anatase titania (-1.5% [100] uniaxial strain, lateral dimensions fixed) was studied in HSE06 (remark: doubtful: two programs disagree under PBEsol), where its reflectivity R(λ = 589 nm) equals 14.93 % and its extinction coefficient at 193 nm equals 1.201.
Within r2SCAN, tetragonal FeNi9Zn2 (P4/mmm) is found to have a reflectivity R(λ = 589 nm) of 69.76 %, a refractive index at 589 nm of 2.392, an extinction coefficient at 589 nm of 4.487, a refractive index at 193 nm of 1.238 and an extinction coefficient at 193 nm of 1.908.
Within PBEsol, cubic zinc(II) oxide (F-43m) (sheared by +3.38% between the [110] and [001] axes) is found to have a reflectivity R(λ = 589 nm) of 14.47 %, a refractive index at 589 nm of 2.107, an extinction coefficient at 589 nm of 0.448, a refractive index at 193 nm of 2.057 and an extinction coefficient at 193 nm of 0.611. Experiment gives unstrained ZnO (P63mc) a refractive index of 2 (visible).
monoclinic RePd6Au2 (C2/m) ((010) in-plane biaxial strain of -0.5%) was studied in PBEsol, where its reflectivity R(λ = 589 nm) equals 69.64 %, its refractive index at 589 nm equals 2.820, its extinction coefficient at 589 nm equals 4.750, its refractive index at 193 nm equals 1.145 and its extinction coefficient at 193 nm equals 1.656.
Within SCAN, rhombohedral SrBi2PbO6 (R3) (cell parameters taken from SrBi2TiO6) is found to have a reflectivity R(λ = 589 nm) of 23.92 %, a refractive index at 589 nm of 2.913, an extinction coefficient at 589 nm of 0.065, a refractive index at 193 nm of 1.994 and an extinction coefficient at 193 nm of 1.677.
A15 Nb3Si (Pm-3n) was studied in PBEsol, where its reflectivity R(λ = 589 nm) equals 57.20 %, its refractive index at 589 nm equals 3.575, its extinction coefficient at 589 nm equals 3.533, its refractive index at 193 nm equals 1.845 and its extinction coefficient at 193 nm equals 2.471.
tetragonal Ca2VO4 (I-42d) (spin-unpolarized) was studied in r2SCAN, where its reflectivity R(λ = 589 nm) equals 9.849 %, its refractive index at 589 nm equals 1.912, its extinction coefficient at 589 nm equals 0.060, its refractive index at 193 nm equals 2.070 and its extinction coefficient at 193 nm equals 0.825.
Within PBEsol, Hf2VIn (P4/mmm) is found to have a reflectivity R(λ = 589 nm) of 53.38 %, a refractive index at 589 nm of 4.519, an extinction coefficient at 589 nm of 2.883, a refractive index at 193 nm of 1.108 and an extinction coefficient at 193 nm of 2.098.
pyrite-type palladium disulfide (Pa-3) (at 4 GPa) was studied in PBEsol, where its reflectivity R(λ = 589 nm) equals 32.23 %, its refractive index at 589 nm equals 3.038, its refractive index at 193 nm equals 2.012 and its extinction coefficient at 193 nm equals 1.190.
monoclinic LaIn2BiSe4 (P2/m) ((010)-plane biaxial strain: +2.4%, cell clamped out of plane) was studied in PBEsol, where its reflectivity R(λ = 589 nm) equals 48.29 %, its refractive index at 589 nm equals 4.449, its extinction coefficient at 589 nm equals 2.172, its refractive index at 193 nm equals 0.787 and its extinction coefficient at 193 nm equals 1.777.
Within SCAN, Mn3AuN (P-4m2) is found to have a reflectivity R(λ = 589 nm) of 46.88 %, a refractive index at 589 nm of 2.700, an extinction coefficient at 589 nm of 2.577, a refractive index at 193 nm of 1.678 and an extinction coefficient at 193 nm of 1.881.
Li8Ag (I4/mmm) was studied in r2SCAN, where its reflectivity R(λ = 589 nm) equals 93.01 %, its refractive index at 589 nm equals 0.214, its extinction coefficient at 589 nm equals 3.284, its refractive index at 193 nm equals 0.544 and its extinction coefficient at 193 nm equals 0.868.
La2Ni4CuSi3 (P-4m2) (-1.5% biaxial strain in the (110) plane) was studied in r2SCAN, where its reflectivity R(λ = 589 nm) equals 52.30 %, its refractive index at 589 nm equals 2.661, its extinction coefficient at 589 nm equals 2.985, its refractive index at 193 nm equals 1.607 and its extinction coefficient at 193 nm equals 1.953.
orthorhombic MgVO3 (Cmcm) ((010) in-plane biaxial strain of -1%) was studied in PBEsol, where its reflectivity R(λ = 589 nm) equals 9.432 %, its refractive index at 589 nm equals 1.843, its extinction coefficient at 589 nm equals 0.239, its refractive index at 193 nm equals 2.038 and its extinction coefficient at 193 nm equals 1.101.
cubic Ir7Hg (Fm-3m) was studied in MVS, where its reflectivity R(λ = 589 nm) equals 75.67 %, its refractive index at 589 nm equals 2.401, its extinction coefficient at 589 nm equals 5.283, its refractive index at 193 nm equals 1.063 and its extinction coefficient at 193 nm equals 1.761.
silicon-II was studied in r2SCAN+D4, where its reflectivity R(λ = 589 nm) equals 64.25 %, its refractive index at 589 nm equals 3.612, its refractive index at 193 nm equals 0.526 and its extinction coefficient at 193 nm equals 2.926. In experiments on Si (Fd-3m), the refractive index is 3.4 (infrared).